Calculated properties

rev-vdW-DF2 gives tetragonal ZnSnO2 [P4mm] a mean electron mass of 0.34 electron masses.
DFT-PBEsol predicts that monoclinic YInGa2O6 [Cm] has a mean electron mass of 0.25 electron masses.
LAK predicts that ScSi2NbO8 [I-4m2] has a mean electron mass of 2.29 electron masses.
PBE+D3(BJ) predicts that PbSb2O6-type SrSb2O6 [P-31m] (-3% uniaxial strain along [0001], other dimensions held) has a mean electron mass of 0.40 electron masses.
rev-vdW-DF2 gives triclinic H2SO3 [P1] (keeping the H2SeO3 lattice) a mean electron mass of 1.48 electron masses.
revPBE predicts that rhombohedral Zn2HfSiO6 [R3] has a mean electron mass of 0.36 electron masses.
DFT (r2SCAN) predicts that cubic double perovskite MgSr2TeO6 [Fm-3m] has a mean electron mass of 0.40 electron masses.
SCAN predicts that ScAlN2 [Cm] (-1% biaxial strain in the (010) plane) has a mean electron mass of 1.13 electron masses.
DFT-PBEsol predicts that cubic CsAlO2 [Fd-3m] has a mean electron mass of 0.34 electron masses.
DFT-PBEsol predicts that a 2D sheet of MoW3O8 has a mean electron mass of 0.40 electron masses.
DFT (r2SCAN) predicts that tetragonal AlSiGeTaO8 [I-4m2] (+1% equibiaxial strain in (001)) has a mean electron mass of 1.13 electron masses.
GFN1-xTB (tight binding) predicts that monoclinic GeSi2N4 [P2_1/m] (+1% equibiaxial strain in (001)) has a mean electron mass of 1.11 electron masses.
PW91 predicts that rutile (TiO2) (remark: doubtful) has a mean electron mass of 0.87 electron masses. In experiments on TiO2 (anatase, I41/amd), the electron mass is 1 m_e (single crystal).
DFT (LDA) gives marcasite-type RuP2 [Pnnm] a mean electron mass of 0.66 electron masses.
DFT-PBE predicts that WMoS3Se [Cm] (+1.5% biaxial strain in the (100) plane, other dimensions held) has a mean electron mass of 0.55 electron masses.
PBE+D3(BJ) gives Zn4SiGe3N8 [P1] (+2.4% uniaxial strain along [010]) a mean electron mass of 0.23 electron masses.
DFT (LDA) predicts that rhombohedral Pb3CdS4 [R-3m] (+2% equibiaxial strain in (0001)) has a mean electron mass of 0.15 electron masses.
mBJ predicts that zinc-blende GaAs [F-43m] has a mean electron mass of 0.07 electron masses. As measured, it has an electron mass of 0.067 m_e (zinc blende, 0 K).
DFT-PBE predicts that tetragonal SrCaTi2O6 [P4/mmm] has a mean electron mass of 0.57 electron masses.
DFT (r2SCAN) predicts that monoclinic RbKH4N2 [Pm] (-0.75% [100] uniaxial strain) has a mean electron mass of 0.44 electron masses.
DFT-PBE gives orthorhombic YScAlN3 [Imm2] (remark: doubtful) a mean electron mass of 0.29 electron masses.
r2SCAN+D3(BJ) gives tetragonal MgSn5O6 [P4mm] (-0.8% equibiaxial strain in (001)) a mean electron mass of 0.37 electron masses.
DFT (LDA) gives orthorhombic ZrTiN2I2 [Pmm2] (remark: doubtful: the gap is so narrow that the bands may be inverted) a mean electron mass of 0.26 electron masses.
DFT-PBEsol gives tetragonal LaYAl2O6 [I-42m] (-0.8% [100] uniaxial strain) a mean electron mass of 0.63 electron masses.
GFN1-xTB (tight binding) predicts that orthorhombic MoW3S8 [Imm2] (+1.6% equibiaxial strain in (001)) has a mean electron mass of 0.78 electron masses.
DFT-PBE gives rhombohedral Li2TaNbO6 [R3] (+3% [1-100] uniaxial strain) a mean electron mass of 0.92 electron masses.
DFT-PBEsol predicts that zincblende SiGe has a mean electron mass of 0.26 electron masses.
DFT (LDA) gives W4SSe7 [Pm] (remark: doubtful) a mean electron mass of 0.45 electron masses.
DFT (r2SCAN) gives orthorhombic HfTiO4 [Pmmm] (-3.6% [100] uniaxial strain) (remark: doubtful) a mean electron mass of 0.87 electron masses.
DFT-PBE gives tetragonal TlAlH4 [I-4m2] a mean electron mass of 0.44 electron masses.
DFT (r2SCAN) predicts that tetragonal SrCaTe2 [P4/mmm] (remark: doubtful) has a mean electron mass of 0.36 electron masses.
TPSS predicts that orthorhombic ScPb2NbO6 [Pmm2] (+1.6% [010] uniaxial strain) (remark: doubtful) has a mean electron mass of 0.84 electron masses.